wurtzite aluminium nitride, silver substitutional on aluminum, charge +1, spin 3/2, about C3v symmetry, nucleus: Al with 4 N at 1.87 to 1.90 Å, 3.13 Å from the atom with the most spin, mean of 3 alike
functional: HSE06
remark: the isotropic part lacks core polarization
isotropic hyperfine parameter a for ²⁷Al: -4.81 MHz
b(²⁷Al) = (A_∥ − A_iso)/2: 0.43 MHz

zircon-type hafnium(IV) silicate, complex of an aluminum substitutional on silicon and a titanium substitutional on hafnium, charge +1, spin 1, about C1 symmetry, nucleus: Al with 4 O at 1.69 to 1.80 Å, part of the defect, 1.8 Å from the atom with the most spin
functional: DD-PBE0 on HSE06 geometries
remark: the isotropic part lacks core polarization
isotropic hyperfine parameter a for ²⁷Al: -21.5 MHz
b(²⁷Al) = (A_∥ − A_iso)/2: 0.73 MHz

corundum (aluminum(III) oxide), complex of a chlorine substitutional on oxygen and a zinc substitutional on aluminum, charge +1, spin 1/2, about C1 symmetry, nucleus: Al with 6 O at 1.82 to 2.01 Å, 1.87 Å from the atom with the most spin
functional: PBEsol on HSE06 geometries
remark: the isotropic part lacks core polarization
isotropic hyperfine parameter a for ²⁷Al: -19.7 MHz
b(²⁷Al) = (A_∥ − A_iso)/2: 0.65 MHz

HfZrO4 (Pc), Al on Zr's site next to Ta on Hf's site, polar orthorhombic phase, Hf and Zr in alternate (001) planes, charge +1, spin 1/2, about C1 symmetry, nucleus: Al with 6 O at 1.92 to 1.98 Å, part of the defect, 1.96 Å from the atom with the most spin
functional: HSE06
remark: a lower, rearranged state exists; the isotropic part lacks core polarization
isotropic hyperfine parameter a for ²⁷Al: -25.1 MHz
b(²⁷Al) = (A_∥ − A_iso)/2: 0.97 MHz

rock salt magnesium monoxide, complex of an aluminum substitutional on magnesium and a boron substitutional on magnesium, charge +1, spin 1/2, about Cs symmetry, nucleus: Al with 6 O at 1.91 to 2.07 Å, part of the defect, 3.5 Å from the atom with the most spin
functional: DD-PBE0 on HSE06 geometries
remark: the isotropic part lacks core polarization
isotropic hyperfine parameter a for ²⁷Al: -1.81 MHz
b(²⁷Al) = (A_∥ − A_iso)/2: 0.53 MHz

monoclinic hafnium(IV) oxide, complex of an aluminum substitutional on hafnium and copper in an interstitial position, charge -1, spin 1/2, about C1 symmetry, nucleus: Al with 5 O at 1.84 to 2.00 Å and 1 Cu at 2.53 Å, part of the defect, 2.53 Å from the atom with the most spin
functional: PBEsol on HSE06 geometries
remark: this charge is never the stable one; the isotropic part lacks core polarization
isotropic hyperfine parameter a for ²⁷Al: -1.67 MHz
b(²⁷Al) = (A_∥ − A_iso)/2: 0.23 MHz

hexagonal lanthanum sesquioxide, complex of an aluminum substitutional on lanthanum and a nitrogen substitutional on oxygen, charge 0, spin 1/2, on the O site with 6 La at a mean 2.73 Å, about Cs symmetry, nucleus: Al with 4 O at 1.79 to 1.81 Å, part of the defect, 3.57 Å from the atom with the most spin
functional: HSE06
remark: this charge is never the stable one; the isotropic part lacks core polarization
isotropic hyperfine parameter a for ²⁷Al: -1.79 MHz
b(²⁷Al) = (A_∥ − A_iso)/2: 0.40 MHz

4H-carborundum, complex of an aluminum substitutional on silicon and a vanadium substitutional on silicon, 4H polytype, charge -1, spin 1/2, on the hexagonal site of Si and the quasi-cubic site of Si, about Cs symmetry, nucleus: Al with 4 C at 1.97 to 2.00 Å, part of the defect, 3.09 Å from the atom with the most spin
functional: PBEsol on HSE06 geometries
remark: the isotropic part lacks core polarization
isotropic hyperfine parameter a for ²⁷Al: -1.51 MHz
b(²⁷Al) = (A_∥ − A_iso)/2: -0.68 MHz